Relaxed structures from a DFT study of these cases:
- the reaction Y* + CF3COOH(g) → Y(CF3COO)* + H* (on O) at a top Y atom (originally bonded to 5 O) on bare bixbyite Y2O3(111)
- a top Y atom (originally bonded to 5 O) carrying 1 CF3COO (the surface has 1 H on its O atoms) on bare bixbyite Y2O3(111)

They can include metastable forms and reference structures, such as a clean host or a free molecule. Learned potentials proposed many of the starting structures, and made any amorphous part.

A slab (C2F3HO74Y48), relaxed in r2SCAN+rVV10 with the first 40 atoms held:
128
Lattice="14.9658 0 0 -7.4829 12.9608 0 0 0 27.5" pbc="T T F"
O -0.028 6.558 6
O -1.793 9.699 6
O 1.81 9.658 6
O 3.585 6.307 6.317
O -3.818 6.697 6.316
O 0.222 12.912 6.317
O 9.199 3.11 6.449
O 7.665 6.412 6.45
O 10.955 0.029 6.457
O 5.573 3.434 6.451
O 2.027 3.454 6.459
O 9.457 9.473 6.458
Y -0.003 8.639 6.75
Y 7.278 2.026 6.811
Y 9.565 5.29 6.811
Y 5.596 5.64 6.811
Y -1.866 5.791 6.893
Y 3.394 8.45 6.894
Y -1.538 11.675 6.894
Y 11.103 2.109 7.04
Y 3.754 2.286 7.041
Y 1.62 5.534 7.039
Y 7.582 8.562 7.041
Y -3.504 8.785 7.039
Y 1.873 11.597 7.039
Y 0.318 2.337 7.259
Y -5.621 11.512 7.259
Y 5.294 12.068 7.259
O 1.976 0.774 7.368
O 13.301 1.325 7.368
O 7.161 10.857 7.368
O 5.379 0.816 7.641
O 11.563 4.25 7.64
O 5.496 7.889 7.642
O -0.355 4.382 7.806
O 3.86 10.463 7.805
O -3.515 11.071 7.805
O -1.696 7.598 8.076
O 1.743 7.694 8.076
O -0.058 10.624 8.076
O 7.531 2.305 8.968
O 5.676 5.285 8.973
O 9.207 5.409 8.975
O 11.006 1.9 9.207
O 3.617 2.481 9.207
O 7.819 8.575 9.212
O 2.045 12.131 9.349
O 0.28 2.1 9.446
O 1.993 5.133 9.356
O -4.051 8.658 9.36
O -5.806 11.647 9.442
O 5.513 12.147 9.436
Y 2.144 0.88 9.814
Y 5.595 1.33 9.827
Y 11.003 4.157 9.821
Y 5.851 7.441 9.798
Y 7.174 10.666 9.813
Y 13.12 1.394 9.858
Y -0.009 4.318 10.018
Y 7.483 4.318 10.032
Y -3.735 10.8 10.016
Y 3.733 10.816 10.017
Y 9.095 1.205 10.185
Y 3.944 4.476 10.202
Y 1.823 7.234 10.201
Y 9.385 7.296 10.223
Y -2.141 7.764 10.202
Y 0.309 10.943 10.21
O -0.296 6.528 10.6
O 2.004 9.449 10.614
O -1.688 9.949 10.588
O 12.953 3.482 10.697
O 5.45 9.453 10.677
O -3.448 12.947 10.682
O 7.165 0.053 10.828
O 11.337 6.154 10.823
O 3.961 6.74 10.816
O 5.72 3.254 11.019
O 9.274 3.394 11.055
O 7.406 6.368 11.058
O 1.686 1.049 11.948
O 13.175 0.847 12.003
O 7.499 10.986 11.964
O 0.347 4.26 12.232
O -3.968 10.536 12.235
O 9.527 0.801 12.259
O 3.687 11.125 12.269
O 3.38 4.384 12.372
O 9.58 7.831 12.394
O 0.325 10.701 12.624
O 1.659 7.321 12.682
O -1.983 7.866 12.668
Y -0.327 6.306 12.78
Y 2.191 9.532 12.795
Y -1.845 10.095 12.771
Y 5.606 9.916 12.911
Y -1.638 3.1 12.99
Y 11.204 6.351 12.996
Y 3.849 6.503 12.983
Y -3.937 12.821 12.992
Y 7.507 0.046 13.081
Y 1.865 2.865 13.139
Y 9.024 9.933 13.125
Y 0.062 0.049 13.175
Y 11.405 0.219 13.18
Y 5.39 3.336 13.19
Y 7.684 6.605 13.222
Y 9.333 3.002 13.297
O 7.245 2.213 13.4
O -2.034 5.179 13.571
O 9.378 5.217 13.586
O 5.76 5.521 13.563
O 4.038 8.584 13.559
O -1.934 12.139 13.557
O 3.795 1.944 13.715
O 11.388 2.342 13.675
O 7.255 8.699 13.713
O 0.025 2.06 14.017
O -5.704 11.918 14.006
O 5.695 11.9 14.23
O 1.857 12.794 14.839
H 5.734 11.808 15.187
O 9.199 1.954 15.591
C 9.502 0.77 15.692
F 11.542 0 16.569
C 10.271 0.314 16.956
F 2.259 12.173 17.501
F 10.354 1.248 17.891

A slab (C2F3HO74Y48), relaxed in r2SCAN+rVV10 with the first 40 atoms held:
128
Lattice="14.9658 0 0 -7.4829 12.9608 0 0 0 27.5" pbc="T T F"
O -0.028 6.558 6
O -1.793 9.699 6
O 1.81 9.658 6
O 3.585 6.307 6.317
O -3.818 6.697 6.316
O 0.222 12.912 6.317
O 9.199 3.11 6.449
O 7.665 6.412 6.45
O 10.955 0.029 6.457
O 5.573 3.434 6.451
O 2.027 3.454 6.459
O 9.457 9.473 6.458
Y -0.003 8.639 6.75
Y 7.278 2.026 6.811
Y 9.565 5.29 6.811
Y 5.596 5.64 6.811
Y -1.866 5.791 6.893
Y 3.394 8.45 6.894
Y -1.538 11.675 6.894
Y 11.103 2.109 7.04
Y 3.754 2.286 7.041
Y 1.62 5.534 7.039
Y 7.582 8.562 7.041
Y -3.504 8.785 7.039
Y 1.873 11.597 7.039
Y 0.318 2.337 7.259
Y -5.621 11.512 7.259
Y 5.294 12.068 7.259
O 1.976 0.774 7.368
O 13.301 1.325 7.368
O 7.161 10.857 7.368
O 5.379 0.816 7.641
O 11.563 4.25 7.64
O 5.496 7.889 7.642
O -0.355 4.382 7.806
O 3.86 10.463 7.805
O -3.515 11.071 7.805
O -1.696 7.598 8.076
O 1.743 7.694 8.076
O -0.058 10.624 8.076
O 7.53 2.305 8.968
O 5.675 5.285 8.973
O 9.207 5.41 8.976
O 11.006 1.9 9.207
O 3.617 2.481 9.207
O 7.818 8.576 9.213
O 2.045 12.132 9.348
O 0.28 2.101 9.446
O 1.994 5.133 9.356
O -4.051 8.658 9.36
O -5.806 11.647 9.442
O 5.512 12.147 9.436
Y 2.144 0.88 9.815
Y 5.595 1.33 9.828
Y 11.003 4.158 9.821
Y 5.85 7.441 9.799
Y 7.173 10.666 9.814
Y 13.12 1.394 9.858
Y -0.008 4.318 10.018
Y 7.483 4.318 10.032
Y -3.735 10.8 10.017
Y 3.733 10.815 10.017
Y 9.095 1.205 10.184
Y 3.944 4.476 10.203
Y 1.824 7.234 10.201
Y 9.385 7.296 10.223
Y -2.142 7.764 10.201
Y 0.309 10.942 10.209
O -0.296 6.528 10.6
O 2.004 9.449 10.614
O -1.689 9.949 10.588
O 12.954 3.483 10.697
O 5.449 9.453 10.678
O -3.448 12.947 10.682
O 7.165 0.053 10.827
O 11.337 6.154 10.823
O 3.961 6.741 10.816
O 5.721 3.254 11.02
O 9.274 3.395 11.055
O 7.405 6.368 11.058
O 1.686 1.048 11.949
O 13.175 0.848 12.002
O 7.497 10.987 11.966
O 0.348 4.26 12.232
O -3.968 10.536 12.235
O 9.527 0.802 12.256
O 3.686 11.125 12.269
O 3.381 4.384 12.373
O 9.579 7.831 12.394
O 0.325 10.701 12.622
O 1.66 7.321 12.682
O -1.984 7.865 12.668
Y -0.327 6.306 12.78
Y 2.191 9.533 12.797
Y -1.845 10.095 12.77
Y 5.606 9.917 12.912
Y -1.638 3.1 12.99
Y 11.204 6.351 12.996
Y 3.848 6.504 12.984
Y -3.938 12.82 12.993
Y 7.507 0.046 13.08
Y 1.866 2.864 13.139
Y 9.023 9.933 13.125
Y 0.061 0.049 13.177
Y 11.403 0.22 13.177
Y 5.39 3.336 13.191
Y 7.683 6.605 13.223
Y 9.333 3.002 13.299
O 7.247 2.212 13.405
O -2.033 5.179 13.571
O 9.377 5.217 13.587
O 5.76 5.521 13.565
O 4.037 8.585 13.561
O -1.934 12.138 13.557
O 3.795 1.944 13.716
O 11.389 2.342 13.674
O 7.254 8.699 13.713
O 0.026 2.06 14.017
O -5.705 11.917 14.007
O 5.691 11.903 14.234
O 1.852 12.782 14.831
H 5.729 11.808 15.19
O 9.208 1.939 15.594
C 9.488 0.75 15.696
F 3.999 12.877 16.628
C 10.212 0.269 16.978
F 2.149 12.144 17.506
F 10.297 1.2 17.917

A slab (C2F3HO74Y48), relaxed in r2SCAN+rVV10 with the first 40 atoms held:
128
Lattice="14.9658 0 0 -7.4829 12.9608 0 0 0 27.5" pbc="T T F"
O -0.028 6.558 6
O -1.793 9.699 6
O 1.81 9.658 6
O 3.585 6.307 6.317
O -3.818 6.697 6.316
O 0.222 12.912 6.317
O 9.199 3.11 6.449
O 7.665 6.412 6.45
O 10.955 0.029 6.457
O 5.573 3.434 6.451
O 2.027 3.454 6.459
O 9.457 9.473 6.458
Y -0.003 8.639 6.75
Y 7.278 2.026 6.811
Y 9.565 5.29 6.811
Y 5.596 5.64 6.811
Y -1.866 5.791 6.893
Y 3.394 8.45 6.894
Y -1.538 11.675 6.894
Y 11.103 2.109 7.04
Y 3.754 2.286 7.041
Y 1.62 5.534 7.039
Y 7.582 8.562 7.041
Y -3.504 8.785 7.039
Y 1.873 11.597 7.039
Y 0.318 2.337 7.259
Y -5.621 11.512 7.259
Y 5.294 12.068 7.259
O 1.976 0.774 7.368
O 13.301 1.325 7.368
O 7.161 10.857 7.368
O 5.379 0.816 7.641
O 11.563 4.25 7.64
O 5.496 7.889 7.642
O -0.355 4.382 7.806
O 3.86 10.463 7.805
O -3.515 11.071 7.805
O -1.696 7.598 8.076
O 1.743 7.694 8.076
O -0.058 10.624 8.076
O 7.548 2.289 8.978
O 5.677 5.279 8.976
O 9.207 5.406 8.975
O 11 1.911 9.211
O 3.626 2.478 9.213
O 7.818 8.572 9.214
O 0.277 2.105 9.445
O 2.006 5.129 9.351
O -4.05 8.65 9.356
O -5.805 11.645 9.436
O 2.04 12.134 9.359
O 5.507 12.155 9.445
Y 2.136 0.874 9.825
Y 5.595 1.323 9.827
Y 11.002 4.167 9.807
Y 5.848 7.454 9.809
Y 7.17 10.664 9.829
Y 13.111 1.399 9.862
Y 0.004 4.323 9.997
Y 7.478 4.319 10.018
Y -3.746 10.795 10.014
Y 3.735 10.801 10.021
Y 9.115 1.196 10.222
Y 3.95 4.471 10.212
Y 1.83 7.229 10.201
Y 9.38 7.297 10.226
Y -2.143 7.76 10.197
Y 0.31 10.932 10.207
O -0.293 6.525 10.599
O 1.984 9.437 10.609
O -1.688 9.942 10.59
O -2.005 3.515 10.671
O 5.441 9.462 10.676
O -3.446 12.938 10.668
O 11.335 6.152 10.82
O 3.962 6.733 10.82
O 7.179 0.056 10.855
O 5.741 3.24 11.039
O 9.274 3.402 11.074
O 7.405 6.359 11.058
O 1.676 1.032 11.949
O 13.105 0.977 12.021
O 7.532 10.97 11.954
O 0.355 4.248 12.222
O -3.979 10.516 12.227
O 3.608 11.126 12.248
O 9.545 0.871 12.338
O 3.39 4.372 12.382
O 9.584 7.809 12.4
O 0.317 10.704 12.648
O 1.656 7.298 12.676
O -1.985 7.849 12.672
Y -0.328 6.306 12.775
Y 2.182 9.511 12.8
Y -1.865 10.084 12.767
Y -1.524 3.111 12.918
Y 11.203 6.341 12.99
Y 3.859 6.51 12.991
Y 5.612 9.973 12.989
Y -3.98 12.805 12.979
Y 7.472 0.01 13.069
Y 1.879 2.83 13.138
Y 9.016 9.92 13.14
Y 5.377 3.329 13.205
Y 7.682 6.601 13.226
Y 11.474 0.075 13.264
Y 9.259 2.992 13.273
Y 7.463 12.945 13.276
O 7.253 2.197 13.497
O -1.96 12.138 13.494
O -2.036 5.148 13.563
O 9.386 5.188 13.598
O 5.764 5.506 13.571
O 4.016 8.585 13.565
O 3.801 1.925 13.718
O 7.26 8.674 13.713
O 11.47 2.392 13.919
O 0.034 2.073 14.027
O -5.706 11.899 14.021
O 5.679 11.9 14.039
H 11.404 2.592 14.86
O 2.171 12.879 14.949
O 9.366 2.048 15.646
C 9.166 0.83 15.681
F -0.392 12.718 15.89
C 8.087 0.299 16.657
F 7.544 1.238 17.416
F 1.067 12.285 17.446

A slab (C2F3HO74Y48), relaxed in r2SCAN+rVV10 with the first 40 atoms held:
128
Lattice="14.9658 0 0 -7.4829 12.9608 0 0 0 27.5" pbc="T T F"
O -0.028 6.558 6
O -1.793 9.699 6
O 1.81 9.658 6
O 3.585 6.307 6.317
O -3.818 6.697 6.316
O 0.222 12.912 6.317
O 9.199 3.11 6.449
O 7.665 6.412 6.45
O 10.955 0.029 6.457
O 5.573 3.434 6.451
O 2.027 3.454 6.459
O 9.457 9.473 6.458
Y -0.003 8.639 6.75
Y 7.278 2.026 6.811
Y 9.565 5.29 6.811
Y 5.596 5.64 6.811
Y -1.866 5.791 6.893
Y 3.394 8.45 6.894
Y -1.538 11.675 6.894
Y 11.103 2.109 7.04
Y 3.754 2.286 7.041
Y 1.62 5.534 7.039
Y 7.582 8.562 7.041
Y -3.504 8.785 7.039
Y 1.873 11.597 7.039
Y 0.318 2.337 7.259
Y -5.621 11.512 7.259
Y 5.294 12.068 7.259
O 1.976 0.774 7.368
O 13.301 1.325 7.368
O 7.161 10.857 7.368
O 5.379 0.816 7.641
O 11.563 4.25 7.64
O 5.496 7.889 7.642
O -0.355 4.382 7.806
O 3.86 10.463 7.805
O -3.515 11.071 7.805
O -1.696 7.598 8.076
O 1.743 7.694 8.076
O -0.058 10.624 8.076
O 7.546 2.29 8.976
O 5.677 5.28 8.976
O 9.207 5.407 8.975
O 11.001 1.912 9.21
O 3.626 2.478 9.213
O 7.817 8.572 9.214
O 0.276 2.105 9.445
O 2.006 5.128 9.351
O -4.05 8.65 9.357
O -5.805 11.645 9.436
O 2.041 12.133 9.357
O 5.507 12.155 9.445
Y 2.135 0.873 9.826
Y 5.595 1.323 9.827
Y 11.002 4.168 9.807
Y 5.848 7.455 9.809
Y 7.17 10.664 9.829
Y 13.111 1.399 9.863
Y 0.004 4.322 9.997
Y 7.477 4.32 10.018
Y -3.745 10.795 10.014
Y 3.735 10.803 10.021
Y 9.115 1.198 10.217
Y 3.951 4.47 10.213
Y 1.83 7.228 10.202
Y 9.38 7.297 10.226
Y -2.142 7.76 10.198
Y 0.311 10.933 10.207
O -0.293 6.525 10.599
O 1.984 9.436 10.607
O -1.688 9.943 10.589
O -2.005 3.515 10.672
O 5.441 9.463 10.676
O -3.446 12.938 10.67
O 11.335 6.152 10.82
O 3.963 6.732 10.821
O 7.181 0.057 10.854
O 5.742 3.239 11.039
O 9.274 3.403 11.073
O 7.405 6.36 11.058
O 1.676 1.032 11.949
O 13.101 0.976 12.022
O 7.531 10.972 11.955
O 0.353 4.247 12.222
O -3.978 10.516 12.228
O 3.606 11.127 12.249
O 9.551 0.875 12.328
O 3.391 4.371 12.383
O 9.583 7.809 12.4
O 0.318 10.702 12.645
O 1.656 7.296 12.675
O -1.983 7.849 12.671
Y -0.329 6.305 12.775
Y 2.181 9.508 12.796
Y -1.864 10.085 12.767
Y -1.525 3.111 12.918
Y 11.203 6.342 12.989
Y 3.861 6.508 12.992
Y 5.611 9.974 12.991
Y -3.977 12.805 12.98
Y 7.481 0.008 13.07
Y 1.879 2.829 13.138
Y 9.016 9.921 13.139
Y 5.38 3.327 13.205
Y 7.683 6.602 13.226
Y 11.47 0.076 13.263
Y 9.261 2.992 13.272
Y 7.461 12.946 13.277
O 7.256 2.196 13.498
O -1.955 12.139 13.496
O -2.037 5.148 13.563
O 9.387 5.188 13.597
O 5.766 5.505 13.57
O 4.016 8.584 13.564
O 3.801 1.924 13.717
O 7.259 8.675 13.713
O 11.471 2.39 13.922
O 0.033 2.072 14.027
O -5.706 11.9 14.02
O 5.674 11.902 14.041
H 11.404 2.596 14.862
O 2.098 12.892 14.926
O 9.362 2.062 15.644
C 9.132 0.849 15.678
F -0.427 12.752 15.954
C 8.072 0.336 16.684
F 7.557 1.29 17.446
F 1.072 12.332 17.476
